Simulation summary

We ran r2SCAN on an O atom (bonded to 2 In and 1 Ga; 2.60 Å from the defect) at interstitial H (charge -1; as a hydroxyl; nearest metals In at 2.6 Å, Zn at 2.7 Å, In at 2.7 Å, Ga at 3.0 Å and Ga at 3.1 Å) in amorphous InGaZnO4 of low density (4.75 g/cm³) (remark: such values missed their lab check; a learned potential made the glass; metals trap two of the electrons, and in HSE06 such forms are almost never as stable as charge +1) and found that its ¹⁷O C_Q is 5.69 MHz and its asymmetry parameter η of the electric field gradient tensor is 0.23.
We ran r²SCAN with semicore states on an O atom (bonded to 4 Zn at 1.90 to 2.08 Å) in amorphous ternary oxide containing gallium and zinc in a mole ratio of 1 to 1 (defect-free, quenched sample 1) (remark: such values missed their lab check; a learned potential made the glass) and found that its ¹⁷O C_Q is 1.70 MHz.